{"compound": "ZnNiSb(110) surface", "space_group": "F-43m", "system": "slab thickness = 6.2 Å", "method": "MACE-MPA-0 (machine-learned potential)", "surface energy [J/m²]": 0.81}
{"compound": "AlIn4GaSe6", "system": "sheet", "method": "LAK", "remark": "doubtful", "electron affinity [eV]": 3.81}